Compound	Symmetry	Case	Theory	Remark	Result
alpha-quartz SiO₂	-	O-site F (FO), spin magnetic moments of 0 and 1 μB in charge states +1 and 0, respectively	hybrid DFT (HSE06)	one charge is never the lowest (negative U)	(1+/0) level relative to the valence band maximum 5.48 eV; (1+/0) level's depth below the conduction band minimum 2.34 eV
orthorhombic CaSi	Cmcm	Si on Ca's site paired with one Ca vacancy	RPBE	not checked against measurements	E_bind for Ca vacancy and Si on Ca's site (energy cost of separating the pair) 0.16 eV
RuAl	Pm-3m	Ag migration by the vacancy mechanism, on Ru's site, paired with a vacancy of Ru	DFT (r2SCAN)	not checked against measurements	binding energy of the solute–vacancy pair (positive values mean binding) 0.22 eV
4H-SiC	-	vacancy–N defect pair (VSi–NC), 4H polytype, charge -3, Cs symmetry, atom: the defect's N, with 3 Si as neighbours	HSE06 at r2SCAN's lattice	-	Einstein frequency along the stiffest axis (all other atoms fixed) 782 cm^-1
Ir(111): SiH₃OC(CH₃)(CHC(CH₃)(O))* -> SiH₂OC(CH₃)(CHC(CH₃)(O))* + H*	-	-	optB88-vdW//rev-vdW-DF2	not checked against measurements; a lower, chelated state may have been missed; a pose with a barely broken bond is lower	ΔE of reaction with adsorbates at infinite separation -1.59 eV
selenium atom replacing zirconium in a free-standing 1T-ZrSe₂ monolayer	-	-	hybrid DFT (HSE06)	depends on the cell's size; not checked against measurements	formation energy when neutral (from solid Se and hcp Zr) 5.64 eV; defect formation energy in the neutral charge state, Zr-rich limit 7.99 eV; defect formation energy in the neutral charge state, Se-rich limit 0.93 eV
ZB GaAs	-	Ga-site Fe (FeGa), dopant-favourable growth limit, (Δμ_Fe, Δμ_Ga) = (-0.04, -0.73) eV with respect to the elements	r2SCAN with HSE06 band edges	not checked against measurements	E_f(q = 0, EF = E_VBM) 0.93 eV; E_f(q = -1, EF = E_VBM) 1.59 eV; E_f(q = -2, EF = E_VBM) 3.13 eV; energy of defect formation with the Fermi level at the gap centre 0.91 eV
H interstitial in 2:2:1 (In:Ga:Zn) amorphous In-Ga-Zn oxide	-	168-atom supercell, sample 8	hybrid DFT (HSE06)	a learned potential made the glass; the activation energy is too high, to judge by measurements	activation energy for long-range migration out of the deepest trap site, charge +1 1.28 eV
the gas-phase protolysis AlH(CH3)2 + HI → AlH(CH3)I + CH4	-	-	transition-state theory with Eckart tunneling on PBE0-D3(BJ)//ωB97X-D3(BJ)	the same calculation in ωB97M-V missed its lab check on rates	log10 of the high-pressure-limit rate constant (cm³ molecule⁻¹ s⁻¹) at 100 °C -12.3; log10 of the high-pressure-limit rate constant (cm³ molecule⁻¹ s⁻¹) at 200 °C -12.4; log10 of the high-pressure-limit rate constant (cm³ molecule⁻¹ s⁻¹) at 300 °C -12.4; log10 of the high-pressure-limit rate constant (cm³ molecule⁻¹ s⁻¹) at 400 °C -12.4
monoclinic Ga₂O₃	-	O-site C (CO), charge -1, at a 3-fold site of O, Cs symmetry, local vibrational mode: the highest of 2	RPBE at r2SCAN's lattice	its lab check passed, but had no case like this	vibrational frequency in the harmonic approximation 897 cm^-1
the gas-phase reaction SiCl(CH3)3 + SiF(OSiH3)3 → SiF(CH3)3 + SiCl(OSiH3)3	-	second reactant: a molecular model of a fluoride; surface modeled: silica	transition-state theory with Eckart tunneling on r2SCAN-D4//ωB97X-D3(BJ)	not checked against measurements	log10 of the high-pressure-limit rate constant (cm³ molecule⁻¹ s⁻¹) at 100 °C -37.9; log10 of the high-pressure-limit rate constant (cm³ molecule⁻¹ s⁻¹) at 200 °C -33.3; log10 of the high-pressure-limit rate constant (cm³ molecule⁻¹ s⁻¹) at 300 °C -30.2; log10 of the high-pressure-limit rate constant (cm³ molecule⁻¹ s⁻¹) at 400 °C -28.0
perovskite NdGaO3	-	stress-free, space group Pnma, pseudocubic axes a ≤ b ≤ c, single domain at 0 K and fixed strain	DFT-PBEsol	-	minimum principal static relative permittivity 20.0; intermediate principal value of the static permittivity tensor 20.4; largest eigenvalue of the static dielectric tensor 21.4
wz-GaN:Ca,Ta with 8.33% Ca and 4.17% Ta as percentages of all cation sites	-	unstressed, disorder represented by a single Ga₄₂Ca₄Ta₂N₄₈ quasirandom cell	r2SCAN+rVV10	not checked against measurements	unit-cell edge length a 3.240 Å; c-axis lattice constant 5.221 Å
hexagonal Ru	P6₃/mmc	I1 stacking fault on (0001), 2% in-plane biaxial compression	RPBE on r2SCAN geometries	not checked against measurements	fault energy per unit area 289 mJ/m²
MoSi₂	-	step along [3-31] on the (110) surface, C11b structure, unreconstructed, one layer high, from the vicinal (5 4 -3) surface with terraces 10.2 Å wide	DFT-PBEsol	the same calculation in r2SCAN+rVV10 missed its lab check	energy to form one repeat length of step edge 1146 meV; step energy per unit length 146.5 meV/Å
Ba-doped monoclinic ZrO₂ (P21/c) with Ba on 3.12% of cation sites and charge-compensating vacancies on 1.56% of O sites	-	film constrained in plane to the (111) net of the polar phase, biaxially strained by +1%, own lowest-energy orientation, alloy modeled by one Zr₃₁BaO₆₃ SQS	r2SCAN+rVV10	-	volume per cation 33.81 Å3; in-plane film stress, averaged over the two in-plane directions (tensile > 0) -4.5 GPa